Calculated properties

Formula, Case, Theory, Remark, d(Al–N) at the transition state for the bond being cleaved [angstrom], "ν_imag of the transition state (magnitude, slab frozen) [cm⁻¹]", net adsorbate charge at the transition state from Bader analysis [e], Zero-point energy contribution to the forward activation barrier [eV]
reaction Al(iPr-amd)Cl* → AlCl* + iPr-amd* on Al/Cu-terminated η2-CuAl(001) (axes b < c < a), "iPr-amd: N,N'-diisopropylacetamidinate", rev-vdW-DF2, DFT didn't follow the whole path, 2.04, 71, -0.19, 0.01